- clean monoclinic ZrO$_{2}$($\bar{1}$11) slab, surface Zr atom (bonded to 6 O, and to As of the adsorbate; 1.1 Å below the adsorbate-free surface's top heavy atom) beside intact adsorbed AsH3, coverage 0.75 × 10¹⁴ cm⁻²: HSE06 ΔSCF on r2SCAN+rVV10 geometries (remark: its lab check passed, but had no case like this; less sure for a transition metal in a compound) Zr 3d5/2 binding energy shift relative to the substrate peak 0.13 eV
- amorphous mixed oxide of indium, gallium and zinc in the atomic proportions 3:1:1, O atom (bonded to 2 In and 2 Zn; 2.74 Å from the defect) at an O vacancy with one H 3.4 Å away (charge -1; as H on metal; the missing O was bonded to 2 In, 1 Ga and 1 Zn; the metals nearest to the vacant site are In at 1.9 Å, In at 1.9 Å, In at 2.5 Å, Zn at 2.5 Å and Ga at 3.3 Å): r²SCAN (remark: such values missed their lab check; a learned potential made the glass; metals trap two of the electrons, and in HSE06 such forms are almost never as stable as charge +1) ¹⁷O quadrupole coupling C_Q (eQV_zz/h) 2.29 MHz, η (EFG) 0.26
- rhombohedral barium titanium oxide, O-site Br: HSE nearest-neighbor Br-Ti distance (charge state +1) 2.41 angstrom, Br dopant offset from the lattice site at q = +1 0.08 angstrom, nearest-neighbor Br-Ti distance (charge state 0) 2.40 angstrom, Br dopant offset from the lattice site at q = 0 0.06 angstrom
- a-InGaZnO$_{4}$, H atom (neighbours Zn at 1.68 Å (which has 3 O), In at 1.99 Å (4 O); nearest O at 2.80 and 2.90 Å) at an O vacancy holding one H (charge -1; as H on metal; the missing O was bonded to 3 In and 1 Zn; nearest metals In at 1.7 Å, Zn at 1.7 Å, In at 2.1 Å, In at 2.5 Å and Ga at 3.6 Å): LAK on r2SCAN geometries (remark: such values missed their lab check, which had only other elements; a learned potential made the glass; it may ionize in a larger cell; metals trap two of the electrons, and in HSE06 such forms are almost never as stable as charge +1) ²H C_Q 0.047 MHz, η (EFG) 0.53
- α-aluminium oxide, Al-site Pt, total spin moment of 1 μB in the 0 charge state and 2 μB in the -1 charge state: r2SCAN + one-dimensional multiphonon theory with HSE06 coupling (remark: other routes probably dominate; depends on where the coupling is taken; such values missed their lab check badly, and real capture can be far faster) direct multiphonon electron capture cross-section at 300 K, charge state 0 6e-20 cm²
- a-In-Ga-O (cation ratio In:Ga = 3:1), In atom (bonded to 4 O; 2.97 Å from the defect) at an O vacancy (charge +2; the missing O was bonded to 2 In and 1 Ga; nearest metals Ga at 2.0 Å, In at 2.5 Å, In at 3.0 Å, In at 3.2 Å and Ga at 3.4 Å): LAK on r2SCAN geometries (remark: such values missed their lab check, which had only other elements; a learned potential made the glass; includes a lasting rearrangement of the glass) ¹¹⁵In quadrupolar coupling constant C_Q -237 MHz
- gas-phase abstraction Ru(CH3)Cp(CO)2 + NH2 → Ru(CH2)Cp(CO)2 + NH3: transition-state theory with Eckart tunneling on PW6B95-D3(BJ)//ωB97X-D3(BJ) (remark: not checked against measurements) log10 of the high-pressure-limit rate constant (cm³ molecule⁻¹ s⁻¹) at 100 °C -14.4, log10 of the high-pressure-limit rate constant (cm³ molecule⁻¹ s⁻¹) at 200 °C -14.2, log10 of the high-pressure-limit rate constant (cm³ molecule⁻¹ s⁻¹) at 300 °C -14.0, log10 of the high-pressure-limit rate constant (cm³ molecule⁻¹ s⁻¹) at 400 °C -13.9
- C in Fd-3m, Mg on C's site next to S on C's site, charge +1, spin 1/2, about C3v symmetry, nucleus: C with 3 C at 1.47 to 1.59 Å and 1 Mg at 1.82 Å, with the most spin, mean of 3 alike: HSE ¹³C isotropic hyperfine parameter a$_{iso}$ 39.3 MHz, b(¹³C) (where A∥ = a + 2b) 22.9 MHz, atomic spin population (Voronoi partitioning) 0.184 electrons, s-projected spin magnetization within the atom's PAW sphere 0.010 electrons, spin-up minus spin-down p occupation in the atom's PAW sphere 0.123 electrons